compound	system	method	spin population summed over all Hf atoms [electrons]	spin population summed over all O atoms [electrons]	spin population summed over all Sn atoms [electrons]	spin population summed over all W atoms [electrons]
baddeleyite-type HfO₂	W replacing Hf paired with Sn replacing Hf, defect charge +1, electron spin 1/2, point symmetry ~C1	DD-PBE0 on HSE06 geometries	0.03	0.22	0.00	0.75